Crystal	Space group	System	Method	Remark	Result
wurtz-kesterite SnZnLi2Se4	-	selenium-site fluorine (F_Se), crystallographic site 2a located at 0.38, 0.33, 0.25	r²SCAN with HSE06 band edges	further charges may be stable	transition level above valence band (+1/-1) 1.35 eV; transition level below conduction band (+1/-1) 1.22 eV
CuHg2AlSe4	I-4	Cu vacancy	HSE06	-	transition level above valence band (0/-1) 0.02 eV; transition level below conduction band (0/-1) 0.85 eV
KAuS5	Ibam	Au vacancy	HSE06	From another starting structure this defect rearranged the whole cell, so a lower form exists, its energies are upper limits, and its levels may be wrong	transition level above valence band (+1/0) 0.95 eV; transition level below conduction band (+1/0) 1.66 eV; transition level above valence band (0/-1) 1.07 eV; transition level below conduction band (0/-1) 1.55 eV
LaCuHf2N4	Cmcm	V on Hf's site	HSE06	-	transition level above valence band (+1/0) 0.21 eV; transition level below conduction band (+1/0) 0.80 eV